Computed values

| Compound | Space group | Method | VRH Poisson's ratio | Longitudinal wave velocity of the polycrystalline aggregate [km/s] | Aggregate shear-wave velocity V_S [km/s] | Debye characteristic temperature from elastic data [K] |
|---|---|---|---|---|---|---|
| Al₄Cr | Im3̄m | HISS | 0.208 | 8.250 | 5.012 | 633.7 |